## bare Au(111), surface Au atom (bonded to 9 Au, and to Al of the adsorbate; 0.1 Å above the adsorbate-free surface's top heavy atom; one of 2 alike) beside the adsorbed product of the step AlMe3 → AlMe2* + Me*, coverage 0.86 per nm²
RPBE ΔSCF on r2SCAN+rVV10 geometries results
remark: its lab check passed, but had no case like this; the real surface's full reconstruction is left out; the product may have lower forms
core-level Au 4f7/2 binding energy (from the Fermi level, calibrated to one measured line): 83.94 eV
core-level Au 4f7/2 binding-energy shift (relative to the substrate's own line): 0.00 eV